DFT results

At the r²SCAN+rVV10//rev-vdW-DF2 level, the reaction H2* → 2 H* on Cl-precovered (9.6 nm⁻²), Si-terminated tetragonal WSi2(112) (1.24 nm² surface supercell) (remark: the same calculation in rev-vdW-DF2 missed its lab check on clean surfaces' barriers; the surface itself rearranges; the layer rearranges into a lower form than its reference; the barrier may be far too high, as the path may not begin at the reactant's lowest pose; the saddle has no imaginary mode on a rigid slab; counts from the reactant's rearranged layer; the search may have missed a lower arrangement of the layer; may include a further rebuilding of the surface; DFT didn't follow the whole path) shows a reverse activation barrier from the separately adsorbed products of 0.94 eV.
According to RPBE//rev-vdW-DF2, the reaction MoO2Cl2* + Si* → MoO2Cl* + SiCl* on Si-terminated Mo3Si(110) precovered with 11.8 O per nm² (1.35 nm² surface supercell) (remark: the surface itself rearranges; the layer rearranges into a higher form than its reference, and a lower one may exist; an adsorbed state may be short-lived; the layer has a lower arrangement that the search missed; the barrier may be too high, as the path starts above the reactants' lowest state) has a reverse activation barrier from the separately adsorbed products of 5.19 eV.
According to RPBE//rev-vdW-DF2, the reaction TaCl* → Ta* + Cl* on Si-terminated TaSi2(10-12) precovered with 15.7 Si per nm² (1.53 nm² cell) (remark: the surface itself rearranges; the layer rearranges into a lower form than its reference; an adsorbed state may be short-lived; the layer has a lower arrangement that the search missed; the layer rearranges into a higher form than its reference, and a lower one may exist; the layer is metastable; only an estimate, as no saddle converged; the top lies below the separated reactants or products) has a reverse activation barrier from the separately adsorbed products of -0.06 eV.
At the RPBE//rev-vdW-DF2 level, H2* → 2 H* on N-precovered Ir(111) (5.8 N/nm²) (1.03 nm² surface supercell) (remark: the saddle is mainly another motion than the bond's breaking) shows a reverse activation barrier from the separately adsorbed products of 0.75 eV and an energy of the transition state relative to the gas-phase reactant of 0.16 eV.
At the RPBE//rev-vdW-DF2 level, the reaction Al(CH3)2Cl* → Al(CH3)2* + Cl* on Al/Ni-terminated NiAl(110) precovered with 7.5 CH3 per nm² (0.94 nm² cell) (remark: the layer rearranges into a higher form than its reference, and a lower one may exist; an adsorbed state may be short-lived; the layer has a lower arrangement that the search missed; the barrier may be far too high, as the path may not begin at the reactant's lowest pose) shows a reverse activation barrier from the separately adsorbed products of 0.94 eV.
At the rev-vdW-DF2 level, the reaction SiH2Cl2* → SiHCl2* + H* on Co/Si-terminated CoSi(100) precovered with 8.5 Cl per nm² (1.17 nm² cell) (remark: this method missed its lab check on clean surfaces' barriers; the surface itself rearranges; getting through the layer probably has a higher barrier) shows a reverse activation barrier from the separately adsorbed products of 0.01 eV.
At the RPBE//rev-vdW-DF2 level, the reaction AlH(CH3)2* → AlH(CH3)* + CH3* on Al-terminated RuAl(100) precovered with 1.9 dmbd per nm² (1.61 nm² cell, dmbd: 2,3-dimethylbutadiene) (remark: the program warned about an electronic state) shows a reverse activation barrier from the separately adsorbed products of 1.03 eV.
At the RPBE//rev-vdW-DF2 level, the reaction Si2H6* → 2 SiH3* on Ni/Si-terminated NiSi(111) precovered with 0.6 iPr-dad per nm² (1.54 nm² cell, iPr-dad: 1,4-diisopropyl-1,4-diazabutadiene) shows a reverse activation barrier from the separately adsorbed products of 2.21 eV and an energy of the transition state relative to the gas-phase reactant of 1.02 eV.